Computed values

compound; space group; case; theory; remark; result
tungsten disulfide; P6_3/mmc; 2H polytype, in shear on (10-10) along [-12-10], other stresses relaxed; r2SCAN+rVV10; past the first instability in r2SCAN+rVV10; "d_min(W–S) at peak stress (neighbor pairs of the unstrained lattice) 2.33 Å; longest W-S distance at maximum stress among pairs that are neighbours in the undeformed lattice 2.49 Å"
α-quartz silica; P3_221; missing O atom next to a substitutional Mg impurity at the Si site, net spin 0 μB at charge 0 and 1 μB at charge -1, in a metastable form at charge -1; DD-r2SCAN; "one vibration describes it poorly; from an extrapolated curve; such barriers missed their lab check, and real ones can be far lower"; "classical electron capture barrier at charge 0 from the configuration coordinate diagram 0.10 eV; Marcus activation energy for electron capture by the defect in charge state 0 0.01 eV"
solid Cd(C8H18O4)(hfac)2 (C8H18O4 has SMILES COCCOCCOCCOC); -; molecular crystal, space group Pna21, 4 formula units per primitive cell; PBE0-D4//rev-vdW-DF2; "the same calculation in rev-vdW-DF2 missed its lab check on differences between like compounds; melting and decomposition are ignored; this method overstates metal-organics' vapor pressures, on average over tenfold; a very soft mode may overstate the entropy and pressure"; "log10(p_vap/Pa) at 25 °C 0.2; log10(p_vap/Pa) at 75 °C 2.9; log10(p_vap/Pa) at 125 °C 4.9; log10(p_vap/Pa) at 175 °C 6.4; temperature giving 1 Torr saturation vapor pressure over the solid 332 K"
the second transition state in the aqueous cleavage of the Si-N bond of Si(NH2)2(OH)-NHSiH3 (a cluster model of silicon nitride) by water; -; "no further explicit waters, etchant at 1 mol/L, associative path; at this point: Si-N breaks and H transfer"; B3LYP-D4/C-PCM; -; "r(Si–N_leaving) 2.031 Å; magnitude of the imaginary vibrational frequency 1484 1/cm"
reaction O2* → 2 O* on Rh(211) precovered with 1.7 MeCp per nm²; -; 1.78 nm² cell; RPBE//rev-vdW-DF2; "the layer rearranges into a lower form than its reference; it may split as it lands; the layer has a lower arrangement that the search missed; counts from the reactant's rearranged layer; the top may be too high, as its layer is in a higher form than the reactant's"; E_TS − E_IS, with the adsorbed reactant as initial state 0.26 eV
a-In–Ga–Zn–O with cation ratio In:Ga:Zn = 2:1:3; -; "Zn atom (bonded to 5 O; 2.56 Å from the defect) at interstitial H (charge +1; as a hydroxyl; nearest metals In at 2.4 Å, Zn at 2.4 Å, Zn at 2.5 Å, Zn at 2.6 Å and Zn at 2.7 Å)"; r2SCAN; "such values missed their lab check; a learned potential made the glass"; "nuclear quadrupole coupling constant C_Q of ⁶⁷Zn -7.4 MHz; EFG asymmetry parameter η 0.89"
amorphous phase of InGaZnO4; -; reaction Ga-O + HCl → Ga-Cl + H-O of one molecule with one Ga-O bond, at one 1.92 Å bond picked as typical, with the attacked Ga bonded to 5 O, and the leaving O to 1 Ga, 2 Zn and 1 In at angles of 102°, 105° and 109° to the bond, in the product; r2SCAN+rVV10; "a learned potential made the glass; other bonds change too; the molecule falls apart with no barrier; the attacked bond doesn't fully break"; "Bader charge on Ga at the site of attack 1.89 e; Bader effective charge of the departing O atom -1.30 e; Bader charge on the Cl atom of the molecule -0.62 e; q_Bader(transferred H) 0.64 e"
a free-standing (-111) film of 5 cation layers cut from monoclinic (P21/c) Hf0.5Zr0.5O2; -; Hf and Zr in alternate planes, with 4 × (O replaced by 2 F) on each face per 44 Å² cell; LDA on r2SCAN+rVV10 geometries; not checked against measurements; size of the vacuum-level shift from one face to the other 0.02 eV
gallium nitride; -; substitutional Si impurity at the Ga site next to a substitutional Ca impurity at the Ga site, net spin 1 μB at charge +1 and 0 μB at charge 0; HISS; such values missed their lab check; "vertical emission energy for radiative electron capture at charge state +1 2.72 eV; vertical optical ionization energy, hole to the valence band, initial charge state +1 1.34 eV"
non-crystalline Ga-Zn oxide of metal composition Ga:Zn = 5:1; -; "Zn atom (neighbours O at 1.98, 1.99, 1.99 and 2.03 Å; nearest metal Ga at 3.06 Å), defect-free, quenched sample 3"; r2SCAN ΔSCF; "not checked against measurements; a learned potential made the glass"; Zn 2p core-level shift (CLS) from the mean Zn binding energy in the pristine film -0.03 eV
Os2Al3; I4/mmm; free-standing 1.76 nm thick (110) film, 8 atomic layers; RPBE on rescaled r2SCAN geometries; -; density of states at the Fermi level 0.702 states/(eV atom)
bilayer of a-Al2O3 on top of a-InGaZn4O7; -; "In atom (bonded to 6 O at 2.15 to 2.41 Å; bonded to the added O; 0.6 Å into the amorphous InGaZn4O7 from the interface) at interstitial O (charge 0; 2.5 Å into the amorphous InGaZn4O7 from the interface) in a stack"; HSE06 ΔSCF; "atoms' shifts narrowly missed their lab check; one small model of the interface; includes a wider rearrangement of the stack; atoms move off their sites"; In 3d BE shift vs. the same atom without the defect -0.09 eV
non-crystalline Ga-Zn oxide of metal composition Ga:Zn = 1:1; -; mean spectrum of 8 random O atoms, defect-free, quenched sample 8, 1 eV broadening, energy scale calibrated to ZnO's measured peak; r2SCAN with half a core hole; "not checked against measurements; a learned potential made the glass"; maximum cross section σ_max of the sole O K-edge absorption peak 1.23 Mb
oxidative addition reaction Pt(CH3)2(CO) + SiH2Cl2 → Pt(SiH2Cl)(CH3)2Cl(CO) in the gas phase; -; -; CCSD(T)//ωB97X-D3(BJ); the same calculation in ωB97M-V missed its lab check on transition metals' reaction enthalpies; enthalpy of reaction at 298 K -45.1 kJ mol⁻¹
antipolar orthorhombic (Pbca) Hf0.5Zr0.5O2 with Ba on 3.12% of the cation sites and compensating vacancies on 1.56% of the O sites; -; clamped to the polar phase's (111) plane at +2% biaxial strain, in its own lowest orientation, one quasi-random Zr16Hf15BaO63 cell; PBEsol; not checked against measurements; energy above the polar Pca2_1 film -3.4 meV per formula unit
Al-for-Hf substitution at the (010)-plane 180° ferroelectric domain wall in o-phase (Pca2_1) HfO2; -; with the tetragonal pattern kept and the polar layers in register, at +1% biaxial strain across the polar axis, charge -1, defect at (0, 0, 0) of the non-polar parent's cell, one defect per 53 Å² of wall, wall moving with oxygen staying in its cation tetrahedron; LDA on r2SCAN+rVV10 geometries; "not checked against measurements; uncorrected for its images' field, which can attract the wall"; "largest overall uphill energy for the domain wall to get past the defect, easier of the two directions 0.700 eV; highest overall energy barrier for domain-wall motion past the defect in the harder direction 0.700 eV"